First-principles data

Calculations on orthorhombic Zr3Ga4 (Cmcm) with r²SCAN yield a dNN(Ga–Ga) of 2.46 Å and a dNN(Zr–Ga) of 2.74 Å.
Calculations on Ti2Co2Sn (R-3m) with r²SCAN yield a reflectance at a wavelength of 450 nm of 56 %, a reflectance at a wavelength of 550 nm of 53 %, a reflectance at a wavelength of 633 nm of 55 % and a reflectance at a wavelength of 650 nm of 56 %.